We ran r²SCAN+rVV10 on P42/nmc-phase HfO2 with 25% Zr on the cation sublattice, dopants filling neighbouring cation planes one by one, the planes normal to the c axis of the polar phase (unstrained Hf24Zr8O64 supercell) and found that its smallest of the three pseudocubic lattice parameters is 5.055 Å, its bpc (apc ≤ bpc ≤ cpc) is 5.055 Å and its pseudocubic long-axis length is 5.184 Å. We ran r2SCAN on HfO2 in the monoclinic P21/c phase (+3% biaxial strain relative to the polar phase's (101) plane, lowest-energy orientation for this phase) (remark: not checked against measurements) and found that its smallest of the three pseudocubic lattice parameters is 4.997 Å, its bpc (apc ≤ bpc ≤ cpc) is 5.143 Å and its pseudocubic long-axis length is 5.181 Å. When Te:HfO2 in the antipolar Pbca phase, 12.5 cation% Te (zero stress, one Hf28Te4O64 special quasirandom structure (SQS)) is calculated with PBEsol (remark: not checked against measurements), the smallest of the three pseudocubic lattice parameters is 5.030 Å, the bpc (apc ≤ bpc ≤ cpc) is 5.082 Å and the pseudocubic long-axis length is 5.254 Å. When monoclinic HfO2 of space group P21/c doped with Gd (12.5% of cation sites) and Ge (6.25% of cation sites), compensated by vacancies on 3.12% of O sites (zero stress, one Hf26Gd4Ge2O62 special quasirandom structure (SQS)) is calculated with r2SCAN (remark: not checked against measurements; a more distorted form of the stress-free monoclinic phase is lower), the smallest of the three pseudocubic lattice parameters is 5.138 Å, the bpc (apc ≤ bpc ≤ cpc) is 5.183 Å and the pseudocubic long-axis length is 5.363 Å. We ran r²SCAN+rVV10 on the tetragonal (P42/nmc) phase of Hf0.5Zr0.5O2 doped with La on 6.25% of cation sites, with 1.56% of the O sites vacant for charge compensation (zero stress, one Hf15Zr15La2O63 special quasirandom structure (SQS)) (remark: not checked against measurements; the tetragonal cell is distorted, and is tetragonal only on average; the atoms moved further after the cell was relaxed, which leaves some stress) and found that its smallest of the three pseudocubic lattice parameters is 5.114 Å, its bpc (apc ≤ bpc ≤ cpc) is 5.115 Å and its pseudocubic long-axis length is 5.204 Å. We ran PBEsol on antipolar Pbca HfO2 co-doped with 6.25% Y and 6.25% Sc on the cation sublattice and charge-compensated by 3.12% vacancies on the O sublattice (zero stress, one Hf28Y2Sc2O62 special quasirandom structure (SQS)) (remark: not checked against measurements) and found that its smallest of the three pseudocubic lattice parameters is 5.021 Å, its bpc (apc ≤ bpc ≤ cpc) is 5.089 Å and its pseudocubic long-axis length is 5.218 Å. When P42/nmc-phase HfO2 with 12.5% Ce on the cation sublattice, dopants filling neighbouring cation planes one by one, the planes normal to the c axis of the polar phase (unstrained Hf28Ce4O64 supercell) is calculated with LDA (remark: the tetragonal cell is distorted, and is tetragonal only on average), the smallest of the three pseudocubic lattice parameters is 5.077 Å, the bpc (apc ≤ bpc ≤ cpc) is 5.089 Å and the pseudocubic long-axis length is 5.108 Å. We ran r²SCAN+rVV10 on antipolar orthorhombic (Pbca) Hf0.5Zr0.5O2 with Mg on 3.12% of the cation sites and compensating vacancies on 1.56% of the O sites (clamped to the polar phase's (001) plane at -3% biaxial strain, in its own lowest orientation, one quasi-random Zr16Hf15MgO63 cell) (remark: not checked against measurements) and found that its smallest of the three pseudocubic lattice parameters is 4.887 Å, its bpc (apc ≤ bpc ≤ cpc) is 5.084 Å and its pseudocubic long-axis length is 5.282 Å. When antipolar orthorhombic (Pbca) ZrO2 with Ge on 12.5% of the cation sites, with the dopants filling adjacent cation planes in turn, normal to the polar phase's a axis (unstrained Zr28Ge4O64 supercell) is calculated with LDA (remark: not checked against measurements), the smallest of the three pseudocubic lattice parameters is 4.981 Å, the bpc (apc ≤ bpc ≤ cpc) is 5.016 Å and the pseudocubic long-axis length is 5.153 Å. We ran r2SCAN on the tetragonal (P42/nmc) phase of Hf0.5Zr0.5O2 doped with Sc on 12.5% of cation sites, with 3.12% of the O sites vacant for charge compensation (lattice-matched to the polar phase's (111) plane under +2% biaxial strain, own minimum-energy orientation, cation disorder from a single Hf14Zr14Sc4O62 SQS) (remark: not checked against measurements; the tetragonal cell is distorted, and is tetragonal only on average) and found that its smallest of the three pseudocubic lattice parameters is 5.112 Å, its bpc (apc ≤ bpc ≤ cpc) is 5.122 Å and its pseudocubic long-axis length is 5.195 Å. When Lu-Ta co-doped m-HfO2 (P21/c), 6.25 cat% Lu and 6.25 cat% Ta (zero stress, one Hf28Lu2Ta2O64 special quasirandom structure (SQS)) is calculated with r²SCAN+rVV10 (remark: not checked against measurements), the smallest of the three pseudocubic lattice parameters is 5.093 Å, the bpc (apc ≤ bpc ≤ cpc) is 5.188 Å and the pseudocubic long-axis length is 5.260 Å. We ran r²SCAN+rVV10 on Ge-doped t-Hf0.5Zr0.5O2 (P42/nmc, 6.25% Ge on cation sites) (lattice-matched to the polar phase's (111) plane under +3% biaxial strain, own minimum-energy orientation, cation disorder from a single Hf15Zr15Ge2O64 SQS) (remark: not checked against measurements; the tetragonal cell is distorted, and is tetragonal only on average) and found that its smallest of the three pseudocubic lattice parameters is 5.077 Å, its bpc (apc ≤ bpc ≤ cpc) is 5.138 Å and its pseudocubic long-axis length is 5.254 Å. When Sr-doped m-Hf0.5Zr0.5O2 (P21/c), 3.12 cat% Sr, with 1.56% compensating O vacancies (lattice-matched to the polar phase's (001) plane under -3% biaxial strain, own minimum-energy orientation, cation disorder from a single Zr16Hf15SrO63 SQS) is calculated with r2SCAN (remark: not checked against measurements), the smallest of the three pseudocubic lattice parameters is 4.905 Å, the bpc (apc ≤ bpc ≤ cpc) is 5.119 Å and the pseudocubic long-axis length is 5.437 Å. When HfO2 in the tetragonal P42/nmc phase with 12.5% scandium and 12.5% tantalum substitution on the cation sublattice (zero stress, one Hf24Sc4Ta4O64 special quasirandom structure (SQS)) is calculated with r²SCAN+rVV10 (remark: not checked against measurements; the tetragonal cell is distorted, and is tetragonal only on average), the smallest of the three pseudocubic lattice parameters is 5.040 Å, the bpc (apc ≤ bpc ≤ cpc) is 5.044 Å and the pseudocubic long-axis length is 5.190 Å. We ran HSE06 on monoclinic HfO2 of space group P21/c doped with Al (6.25% of cation sites) and Si (3.12% of cation sites), compensated by vacancies on 1.56% of O sites (zero stress, one Hf29Al2SiO63 special quasirandom structure (SQS)) (remark: not checked against measurements) and found that its smallest of the three pseudocubic lattice parameters is 5.113 Å, its bpc (apc ≤ bpc ≤ cpc) is 5.117 Å and its pseudocubic long-axis length is 5.318 Å. When the tetragonal (P42/nmc) phase of Hf0.5Zr0.5O2 doped with Ba on 6.25% of cation sites, with 3.12% of the O sites vacant for charge compensation (zero stress, one Hf15Zr15Ba2O62 special quasirandom structure (SQS)) is calculated with PBEsol (remark: not checked against measurements; the tetragonal cell is distorted, and is tetragonal only on average), the smallest of the three pseudocubic lattice parameters is 5.108 Å, the bpc (apc ≤ bpc ≤ cpc) is 5.129 Å and the pseudocubic long-axis length is 5.188 Å. We ran LDA on Ba-doped m-Hf0.5Zr0.5O2 (P21/c), 6.25 cat% Ba, with 3.12% compensating O vacancies (lattice-matched to the polar phase's (001) plane under -2% biaxial strain, own minimum-energy orientation, cation disorder from a single Hf15Zr15Ba2O62 SQS) (remark: not checked against measurements) and found that its smallest of the three pseudocubic lattice parameters is 4.892 Å, its bpc (apc ≤ bpc ≤ cpc) is 5.136 Å and its pseudocubic long-axis length is 5.317 Å. When Hf0.5Zr0.5O2 in space group Pca2₁ (No. 29) (lattice-matched to the polar phase's (001) plane under 0% biaxial strain, own minimum-energy orientation, cation disorder from a single Hf16Zr16O64 SQS) is calculated with r2SCAN (remark: not checked against measurements), the smallest of the three pseudocubic lattice parameters is 5.051 Å, the bpc (apc ≤ bpc ≤ cpc) is 5.078 Å and the pseudocubic long-axis length is 5.267 Å. When tetragonal (P42/nmc) HfO2 with Zr on 50% of the cation sites (stress-free, one quasi-random Hf16Zr16O64 cell) is calculated with HSE06, the smallest of the three pseudocubic lattice parameters is 5.066 Å, the bpc (apc ≤ bpc ≤ cpc) is 5.066 Å and the pseudocubic long-axis length is 5.194 Å. When Ge-doped t-ZrO2 (P42/nmc, 6.25% Ge on cation sites) (lattice-matched to the polar phase's (001) plane under +2% biaxial strain, own minimum-energy orientation, cation disorder from a single Zr30Ge2O64 SQS) is calculated with r²SCAN+rVV10 (remark: not checked against measurements; the tetragonal cell is distorted, and is tetragonal only on average), the smallest of the three pseudocubic lattice parameters is 5.041 Å, the bpc (apc ≤ bpc ≤ cpc) is 5.143 Å and the pseudocubic long-axis length is 5.402 Å. We ran HSE06 on Mg-doped m-Hf0.5Zr0.5O2 (P21/c), 6.25 cat% Mg, with 3.12% compensating O vacancies (zero stress, one Hf15Zr15Mg2O62 special quasirandom structure (SQS)) (remark: not checked against measurements) and found that its smallest of the three pseudocubic lattice parameters is 5.140 Å, its bpc (apc ≤ bpc ≤ cpc) is 5.161 Å and its pseudocubic long-axis length is 5.301 Å. We ran r²SCAN+rVV10 on charge-compensated Al-doped HfO2, space group Pbcn (No. 60), 6.25% cation-site doping, 1.56% of O sites vacant (lattice-matched to the polar phase's (001) plane under -2% biaxial strain, own minimum-energy orientation, cation disorder from a single Hf30Al2O63 SQS) (remark: not checked against measurements) and found that its smallest of the three pseudocubic lattice parameters is 4.898 Å, its bpc (apc ≤ bpc ≤ cpc) is 5.118 Å and its pseudocubic long-axis length is 5.662 Å. When Ti-doped orthorhombic Pbcn Hf0.5Zr0.5O2 with 6.25% of cation sites doped (lattice-matched to the polar phase's (001) plane under -1% biaxial strain, own minimum-energy orientation, cation disorder from a single Hf15Zr15Ti2O64 SQS) is calculated with r²SCAN+rVV10 (remark: not checked against measurements), the smallest of the three pseudocubic lattice parameters is 4.968 Å, the bpc (apc ≤ bpc ≤ cpc) is 5.190 Å and the pseudocubic long-axis length is 5.630 Å. When monoclinic (P21/c) Hf0.5Zr0.5O2 with Ga on 6.25% of the cation sites and compensating vacancies on 1.56% of the O sites (clamped to the polar phase's (001) plane at 0% biaxial strain, in its own lowest orientation, one quasi-random Hf15Zr15Ga2O63 cell) is calculated with r²SCAN+rVV10 (remark: not checked against measurements), the smallest of the three pseudocubic lattice parameters is 5.027 Å, the bpc (apc ≤ bpc ≤ cpc) is 5.243 Å and the pseudocubic long-axis length is 5.261 Å.